First-principles data

Q: What does r2SCAN+U+rVV10 give for Cu3TiO4 (space group P2/m)?
A: The magnetic moment is 0.00 μB/atom.